Calculations on Zr2Ir3In2 (R3m) with DFT-r2SCAN yield an energy of formation of -0.74 eV per atom. Calculations on CsGdCoO3 (Cmcm, no. 63) with r2SCAN+U yield an energy of formation of -2.32 eV per atom. Calculations on RbSbBrF3 (P-1, no. 2) with r2SCAN+rVV10 yield an energy of formation of -2.39 eV per atom. Calculations on Y12MgNi6 (Im-3) with DFT-r2SCAN yield an energy of formation of -0.25 eV per atom. With DFT-r2SCAN, we obtain for Zr2P (P-62m, no. 189) an energy of formation of -1.14 eV per atom. Calculations on geikielite (magnesium metatitanate) (R-3, no. 148) with DFT-r2SCAN yield an energy of formation of -3.24 eV per atom. When it is measured, the formation enthalpy is -1576.2 kJ/mol, or -3.2672 eV/atom. Calculations on LN-type zinc metastannate with HSEsol yield an energy of formation of -1.68 eV per atom. Calculations on HfZr (P-6m2) with DFT-r2SCAN yield an energy of formation of 0.01 eV per atom. Calculations on Mg2Ag6In (P42/mnm, no. 136) with DFT-PBEsol yield an energy of formation of -0.16 eV per atom. Calculations on Li2Ba3Pb5 (Immm, no. 71) with DFT-r2SCAN yield an energy of formation of -0.55 eV per atom. With rev-vdW-DF2, we obtain for PdTeCl2 (P-1, no. 2) an energy of formation of -0.61 eV per atom. With r2SCAN+rVV10, we obtain for AuInTe2 (I-42m, no. 121) an energy of formation of -0.28 eV per atom. Calculations on orthorhombic chromium orthovanadate (Cmcm, no. 63) with DFT-HSE06 yield an energy of formation of -2.39 eV per atom. Calculations on ErFe6Ge6 (P6/mmm, no. 191) with DFT-r2SCAN yield an energy of formation of -0.22 eV per atom. With DFT-PBEsol, we obtain for ZrGeSb (P4/nmm, no. 129) an energy of formation of -0.68 eV per atom. Calculations on beta-strontium cyanamide with DFT-r2SCAN yield an energy of formation of -0.99 eV per atom. In experiments on SrCN2 (phase not stated), the formation enthalpy is -72.5 kcal/mol, or -0.786 eV/atom (298 K). Calculations on strontium orthostannate (Imma, no. 74) with DFT-r2SCAN yield an energy of formation of -2.48 eV per atom. Calculations on BaBi2Ta2O9 (Fmm2) with DFT-HSE06 yield an energy of formation of -2.40 eV per atom. Calculations on LaMg4Zn2 (Pnnm, no. 58) with DFT-r2SCAN yield an energy of formation of -0.19 eV per atom. Calculations on Ba2Cu6P5 (I4/mmm, no. 139) with r2SCAN+rVV10 yield an energy of formation of -0.53 eV per atom. Calculations on Ho5CuS4 (C2/m, no. 12) with DFT-r2SCAN yield an energy of formation of -1.85 eV per atom. Calculations on SrZrSi2O7 (P21/c) with DFT-r2SCAN yield an energy of formation of -3.35 eV per atom. With r2SCAN+rVV10, we obtain for In4SnSe8 (P-4, no. 81) an energy of formation of -0.59 eV per atom. With DFT-r2SCAN, we obtain for SrMg(CO3)2 (R-3, no. 148) an energy of formation of -2.33 eV per atom. With r2SCAN+rVV10, we obtain for HfZrSeS5 (Pm, no. 6) an energy of formation of -1.39 eV per atom. With DFT-r2SCAN, we obtain for MnPtZn2 (Pmmn, no. 59) an energy of formation of -0.49 eV per atom. Calculations on triclinic strontium pyrovanadate with DFT-r2SCAN yield an energy of formation of -3.03 eV per atom. With DFT-r2SCAN, we obtain for Ba5Sb3 (P63/mcm, no. 193) an energy of formation of -1.26 eV per atom. With r2SCAN+rVV10, we obtain for LiAu2Ga2 (Pmmn, no. 59) an energy of formation of -0.34 eV per atom. With DFT-r2SCAN, we obtain for Mn2FeAl4 (C2/m, no. 12) an energy of formation of -0.26 eV per atom. With DFT-r2SCAN, we obtain for Zr4SiC2 (Cmcm, no. 63) an energy of formation of -0.89 eV per atom. Calculations on cadmium diarsenide (I4122, no. 98) with optB86b-vdW yield an energy of formation of -0.05 eV per atom. When CdAs2 (I4122) is measured, the formation enthalpy is -17.5 kJ/mol (tetragonal, 298 K).